Computed values

| compound | case | theory | remark | result |
|---|---|---|---|---|
| bare rutile TiO2(110) | etch step *OH + *OH → *O + H2O(g) (H2O forming from OH and a neighbouring OH; once the site has reacted with 2 HF), 1.15 nm² cell | RPBE//r²SCAN+rVV10 | not checked against measurements; sensitive to the slab's thickness; the initial surface may have a lower form | reaction energy (to the separated products) 1.02 eV; reaction energy (to the adsorbed products, before desorption) 0.29 eV |
| Al(CH3)Cl2 adsorbed on Al/Co-terminated CoAl(110) | - | detailed balance with unit sticking on RPBE//rev-vdW-DF2 | the same calculation in rev-vdW-DF2 missed its lab check on binding energies; some starts fell apart, so it may be short-lived | log10 of the desorption rate constant in s⁻¹ (200 °C) 9.4; log10 of the desorption rate constant in s⁻¹ (300 °C) 10.7; log10 of the desorption rate constant in s⁻¹ (400 °C) 11.5 |
| amorphous SiO2 with 4.1 OH per nm² | surface O atom (bonded to Si, and to S of the adsorbate; 2.3 Å below the adsorbate-free surface's top heavy atom) beside adsorbed atomic S, coverage 0.69 per nm² | PBEsol ΔSCF on r²SCAN+rVV10 geometries | its lab check passed, but had no case like this; one small patch, and a learned potential made the glass; the surface is metastable, as it has a lower form; a bond of the surface opens | core-level O 1s binding energy (from the vacuum level of the adsorbate-free surface, calibrated to one measured line) 538.45 eV; core-level O 1s binding-energy shift (relative to the substrate's own line) 0.28 eV |
| bare Ru(0001) | inhibitor layer of 1,2,4-triazole (bound by triazole → C2H3N3*), 1.57 nm² cell | RPBE//r²SCAN+rVV10 | r2SCAN+rVV10 missed its lab check on layers' densities and losses | saturation coverage (until sites run out or further molecules gain over 1.6 eV less than the first) 4.4 molecules per nm² |
| bare Pd(111) | C atom (in C3H9Si; bonded to 3 H and Si; one of 3 alike) of the adsorbed product of the step SiMe3(NMe2) → SiMe3* + NMe2*, coverage 0.95 per nm² | PBEsol ΔSCF on r²SCAN+rVV10 geometries | its lab check passed, but had no case like this; the product may have lower forms | core-level C 1s binding energy (from the Fermi level, calibrated to one measured line) 283.36 eV |
| MoCl₅(ads) → MoCl₄(ads) + Cl(ads) on Mo(110) at a NH precoverage of 10.7 nm⁻² | in-plane cell area 1.12 nm² | harmonic transition-state theory on RPBE//rev-vdW-DF2 | the layer rearranges into a higher form than its reference, and a lower one may exist; an adsorbed state may be short-lived; the barrier may be too high, as the path starts above the reactants' lowest state; may be too fast, as any rise to the separated fragments isn't counted | log10 of the forward rate constant in s⁻¹ (200 °C) -8.4; log10 of the forward rate constant in s⁻¹ (300 °C) -4.8; log10 of the forward rate constant in s⁻¹ (400 °C) -2.3 |
| amorphous Al₂O₃ with 7.2×10¹⁴ OH/cm² | reaction O-H* + HfCp2Me2 → O-Hf(C5H5)Me2* + CpH (HfCp2Me2 = bis(cyclopentadienyl)dimethylhafnium), 10 Pa gas pressure, 1.11 nm² cell | transition-state theory on optB88-vdW//r²SCAN+rVV10 | r2SCAN+rVV10 missed its lab check on sticking probabilities; a lower path may exist; includes a surface proton's move; one patch of a glass that a learned potential made; the slab has a lower form; with estimated vibrations | log10 of the rate constant of the reaction from the adsorbed state in s⁻¹ (250 °C) 7.4 |
| monoclinic gallium oxide | N(O)–C(O) pair, charge 0, spin 1/2, on the O site with 3 Ga at a mean 1.87 Å and the O site with 3 Ga at a mean 1.87 Å, about Cs symmetry, nucleus: Ga with 3 O at 1.83 to 1.86 Å and 1 C at 2.05 Å, 2.05 Å from the atom with the most spin, mean of 2 alike | HSE06 | this charge is never the stable one | quadrupole coupling eQVzz/h of ⁶⁹Ga -23.2 MHz; field-gradient asymmetry η 0.59; net spin on the atom (in its Voronoi cell) 0.076 electrons; net s spin on the atom (in its PAW sphere) 0.023 electrons; net p spin on the atom (in its PAW sphere) 0.048 electrons; net d spin on the atom (in its PAW sphere) 0.013 electrons |
| Si-N bond scission by aqueous H₃PO₄ in SiF₃-NH₂ (a model cluster for Si3N4) | 3 added explicit waters, c(etchant) = 1 mol/L, along the associative path | LC-ωPBE-D3(BJ)/SMD//B3LYP-D4 | this method missed its lab check; another path, with a much lower barrier, may be taken instead; ωB97M-V's Si-N barriers are far below those from measured etch rates | Gibbs energy barrier at 25 °C (largest rise from the reactants or any minimum reached first) 70.9 kJ/mol; log10 of the Eyring rate per bond in s⁻¹ (25 °C, 1 mol/L of etchant) 0.4 |
| amorphous Ga-Zn oxide (Ga:Zn = 1:1) | O atom (bonded to 2 Ga and 1 Zn; 2.94 Å from the defect) at an O vacancy holding one H (charge +1; as H on metal; the missing O was bonded to 3 Ga; nearest metals Ga at 1.7 Å, Ga at 2.0 Å, Ga at 2.7 Å, Zn at 3.2 Å and Zn at 3.2 Å) | LAK on r²SCAN geometries | such values missed their lab check; a learned potential made the glass | quadrupole coupling C_Q of ¹⁷O 5.13 MHz |
| hydroxylated m-HfO₂(1̄11) surface (OH coverage: 2.3 nm⁻² terminal, 2.3 nm⁻² bridging) | band of the antisymmetric C-H stretch of CH2 bonded to C and Zn (one mode per cell) at the reacting site after the step O-H* + ZnEt2 → O-ZnEt* + C2H6, in-plane cell area of 1.3 nm² | PBEsol | not checked against measurements; the product may have lower forms | infrared intensity (per cell, field normal to the surface) 0.0 km/mol |
| gaseous IrHCl3⁺ | singlet, cation of: trichlorohydridoiridium | ωB97X-D3(BJ) | - | zero-point energy 0.348 eV; lowest harmonic wavenumber 117 cm-1; highest harmonic wavenumber 2508 cm-1 |